Computed values

the Σ25 (430)[001] symmetric tilt grain boundary in rock-salt TiN; DFT-r2SCAN (remark: not checked against measurements); ideal work of separation referenced to relaxed pristine surfaces 3.39 J/m2; Griffith work of fracture of the perfect crystal on the boundary planes 5.32 J/m2
the gas-phase dissociation ScF3 → ScF2 + F; CCSD(T)//ωB97X-D3(BJ) (remark: not checked against measurements); energy required to break the bond at T = 0 K 6.92 eV
non-crystalline InGaZnO4 formed by cooling at 270 kelvin per picosecond, O atom (bonded to 1 In, 1 Ga and 1 Zn; to 1 In, 1 Ga and 2 Zn without the defect; 1.70 Å from the defect) at interstitial H (charge +1; as a hydroxyl; nearest metals Zn at 2.3 Å, In at 2.6 Å, Ga at 2.6 Å, Zn at 2.7 Å and In at 3.0 Å); HSE06 on r2SCAN geometries (remark: such values missed their lab check; a learned potential made the glass); NQCC C_Q for ¹⁷O 4.03 MHz
w-GaN:(Be,O) with Be substituting 8.33% of cations and O substituting 8.33% of anions, unstressed, disorder represented by a single Ga44Be4N44O4 quasirandom cell; r2SCAN+rVV10; average Born dynamical charge of O transverse to the c axis -2.47 e; average Born effective charge of O, ∥ c -2.65 e
slab model of the monoclinic ZrO2 (-111) surface (P21/c, free-standing, 8 cation layers), surface loading of 4 H2O for every 44 Å² of each face; r2SCAN+rVV10 (remark: not checked against measurements; some molecules are loosely bound and turn easily; sensitive to the arrangement of H); cation layer 7–8 spacing (numbering from the higher-E_vac side) 3.161 angstrom
a-SiO2 slab with 4.1 surface OH per nm², full inhibitor layer of 3-hexyne (bound by hexyne + H* → C6H11*), 1.45 nm² slab cell, inhibitor loading 3.4 molecules/nm²; HSE06-D3(BJ)//r2SCAN+rVV10 (remark: r2SCAN+rVV10 missed its lab check on layers' densities and losses; one patch of a glass that a learned potential made; the layer with a gap isn't in its best packing; the slab has a lower form; this layer may not form); re-adsorption reaction energy of the least strongly bound molecule -1.56 eV
Cu self-adatom on Cu(100) with 25 at.% Mg in the outermost layer; DFT-PBEsol (remark: the same calculation in r2SCAN+rVV10 missed its lab check on metal adatoms; the adatom is metastable, as it's lower once it enters or rearranges the surface; the added element's arrangement is assumed); E_ads (vs. isolated atom, negative = bound) -3.300 eV
polar Pca2₁ ZrO2 containing Sr on 6.25% of cation sites together with compensating O-site vacancies on 3.12% of O sites, (111) thin film under -2% epitaxial strain, equal biaxial, one Zr30Sr2O62 SQS supercell, single-domain, Cartesian 1 along the longest lattice vector of the polar cell, 3 along +P with fluorite as the zero of polarization; DFT (LDA) (remark: not checked against measurements; the polar phase is strongly distorted); stiffness coefficient C44 76 GPa; stiffness coefficient C55 71 GPa; stiffness coefficient C66 85 GPa
elementary step hfac* + H2O2* → H(hfac)* + OOH* over Rh(111), Hhfac: hexafluoroacetylacetone (enol), hfac: hexafluoroacetylacetonate; optB88-vdW//rev-vdW-DF2 (remark: the same calculation in rev-vdW-DF2 missed its lab check; a lower minimum lies just before the saddle); E_act vs. separately adsorbed reactants 0.15 eV
gaseous TaCl5(AsH3), name: (arsine)pentachlorotantalum; PBE0-D3(BJ)//ωB97X-D3(BJ) (remark: not checked against measurements); vertical ionization energy 10.13 eV; VEA 2.06 eV; adiabatic electron affinity (AEA) 2.35 eV; vertical photodetachment energy of the anion 2.68 eV
B in place of Al paired with Sc in place of Al at the 180° domain wall on (21-30) in wurtzite AlN, an IDB* with a kink every 2½ cells, whose step moves those kinks, charge 0, defect at (0.333, 0.667, 0) and (-0.667, -0.333, 0) of the non-polar parent's cell, one defect per 82 Å² of wall; r2SCAN on r2SCAN+rVV10 geometries (remark: not checked against measurements); overall barrier to wall passage through the defect, lower-barrier direction 1.294 eV; largest overall uphill energy for the domain wall to get past the defect, harder of the two directions 1.294 eV; domain-wall motion barrier without the defect, for the same wall area 1.027 eV
the gas-phase reaction Al(OtBu)3 + NH3 → Al(NH2)(OtBu)2 + tBuOH; CCSD(T)//PBE0-D3(BJ) (remark: not checked against measurements; the saddle lies below the separated products; the reactants first form a complex; the barrier from the reactants' complex may be much higher); enthalpy of activation at 298 K (one step, relative to separated reactants) -31.8 kJ/mol
H-saturated Si(110) (one H bonded to each top Si atom) after 2.4 HCl per nm² have been adsorbed, 1.25 nm² supercell; r2SCAN+rVV10 (remark: a rebuilt layer, which a real surface needn't reach); mean net atomic charge (Bader) before modification, surface Si that gains 1 added H neighbors 0.33 e; mean net atomic charge (Bader) after modification, surface Si with 1 added H neighbours 1.02 e; mean interatomic distance, prior to modification, along the Si–Si back bonds that stay intact, for surface Si binding 1 added H 2.350 angstrom; avg. Si-Si back bond length, modified surface, intact bonds, surface Si with 1 added H 2.345 angstrom
α-Si3N4 (#159), Pd dopant on a Si site, 6c Wyckoff site, 4 N neighbors, mean distance 1.74 Å; DD-RSH-CAM (remark: a charge may not be stable; the carriers may be the host's own); highest stable charge q 2 e
clean Pt(111) surface, one impact of a neutral 14.3 eV Xe atom, impact at 45° to the surface normal on a slab at 0 K, incoming line at perpendicular distances of 1.40 and 1.12 Å from two uppermost Pt atoms; RPBE molecular dynamics (remark: not checked against measurements; one trajectory, not a mean); reflected Xe kinetic energy 7.61 eV; energy ratio E1/E0 of the scattered Xe projectile 53.2 %
aqueous silicon–hydrogen bond oxidation in the Si(GeH3)(SiH3)2–H cluster model of SiGe with H2O2 as the oxidant, one-step oxidation pathway at c_etchant = 1 M, model with 3 additional explicit H₂O; ωB97M-V/C-PCM//B3LYP-D4 (remark: this method missed its lab check; the change with temperature is unreliable; B3LYP-D4 and ωB97M-V disagree, so the saddle may be misplaced; probably too high, as this functional overestimates saddles with a long O-O bond); log10(k_Eyring/s⁻¹) per bond at 80 °C with 1 mol/L etchant -16.5
clean W(100) surface, one impact of a neutral 15 eV He atom, incident along the normal, on a line that passes 0.81 Å from W at the top and 1.67 Å from W 1.5 Å below the top, slab at 0 K, at the moment of the greatest force on the projectile; RPBE on r2SCAN geometries (remark: not checked against measurements; one trajectory, not a mean); PE vs. resting slab + distant projectile 9.66 eV
gas-phase electron-impact dissociative ionization HSO2 + e⁻ → O⁺ + S(O)H + 2e⁻; PBE0-D3(BJ)//ωB97X-D3(BJ) (remark: not checked against measurements); reaction threshold energy from thermochemistry at 0 K 17.64 eV
reaction Si(CH3)2(OC(CF3)(CHC(CF3)(O)))* → hfac* + Si(CH3)2* on Ir(111), hfac: hexafluoroacetylacetonate; RPBE//rev-vdW-DF2; barrier height from the adsorbed reactant to the transition state 0.42 eV
fluorine–chlorine neutral-atom pair in isolation, minimum-energy electronic state among those found; scalar-relativistic r2SCAN; energy of the second-lowest electron configuration found relative to the lowest at r = 0.1 Å 0.11 eV; energy of the second-lowest electron configuration found relative to the lowest at r = 0.15 Å 0.16 eV; energy of the second-lowest electron configuration found relative to the lowest at r = 0.2 Å 0.11 eV; energy of the second-lowest electron configuration found relative to the lowest at r = 0.25 Å 0.33 eV; energy of the second-lowest electron configuration found relative to the lowest at r = 0.3 Å 0.19 eV; energy of the second-lowest electron configuration found relative to the lowest at r = 0.35 Å 0.18 eV
gas-phase ligand exchange AlH(CH3)2 + AlH(CH3)2 → AlH2(CH3) + Al(CH3)3; PBE0-D3(BJ)//ωB97X-D3(BJ) (remark: not checked against measurements); ΔH_rxn at 298 K 0.7 kJ/mol
tetragonal rutile SnO2, Sb dopant on a Sn site, charge +1, atom: Sn with 6 O at 2.05 to 2.11 Å, 3.2 Å from the defect; r2SCAN ΔSCF (remark: such values missed their lab check, which had only other elements); Sn 3d BE shift vs. pristine crystal 0.49 eV; initial-state Sn 3d binding-energy shift with respect to the pristine crystal 0.50 eV; final-state relaxation contribution to the Sn 3d BE shift from the perfect-lattice value -0.01 eV
clean Mo(110) surface, imidazole adsorbed, 10 Pa gas pressure, 1.12 nm² cell; transition-state theory on optB88-vdW//r2SCAN+rVV10 (remark: not checked against measurements); log10 of the equilibrium site occupancy (fraction of sites) by the intact molecule at 250 °C, neglecting reactions 0.0
gas-phase dissociation GaEt2Cl⁻ → GaEtCl + C2H5⁻; ωB97M-V//ωB97X-D3(BJ) (remark: not checked against measurements); E_diss at 0 K 3.65 eV